First-principles data

[PBE+D3(BJ)] monoclinic LiPO2H2 in C2/m, no. 12: mean spacing of the layers = 5.839 Å
[GGA-PBEsol] trigonal Si3C2Ge(11-20) surface in P3m1, no. 156, 9.8 Å thick film: calculated band gap = 0.00 eV
[r2SCAN meta-GGA] Mo4Se7S, Va_Mo⁰ (next to 6 Se) in a sheet, 36 atoms per supercell, pure elements as reference (remark: doubtful: it includes the strain energy of another functional's geometry): formation energy = 6.25 eV
[r2SCAN meta-GGA] Hf2ZrCN2 in Imm2, neutral C vacancy, 30-atom cell, from the pure elements: formation energy = 2.40 eV